At the r2SCAN on r2SCAN+rVV10 geometries level, a surface O atom (bonded to Si, and to Al of the adsorbate; level with the adsorbate-free surface's top heavy atom; one of 2 alike) beside the adsorbed product of the step O-H* + O-AlMe2* → (O)2AlMe* + CH4 (earlier: AlMe3 monomer binds at O-H and loses Me as CH4) on am-SiO2 with a surface OH concentration of 4.1 per nm² (surface concentration Γ = 0.69 nm⁻²) (remark: one small patch, and a learned potential made the glass; the surface is metastable, as it has a lower form; the product may have lower forms) shows a Bader effective charge of oxygen in the ground state of -1.62 e, a Bader charge on O in the core-hole state, including the charge of the hole of -0.88 e and a spread of the O 1s initial-state shifts across like atoms (highest minus lowest) of 0.15 eV. At the r2SCAN level, an O vacancy paired with a Zn substitutional on Al (VO–ZnAl) in α-Al2O3 (No. 167) (charge +1, atom: O with 3 Al at 1.80 to 1.97 Å and 1 Zn at 2.10 Å, 2.1 Å from the defect) shows a ground-state partial charge on oxygen from Bader analysis of -1.61 e and an O Bader charge variation ΔQ with respect to the perfect lattice of 0.07 e.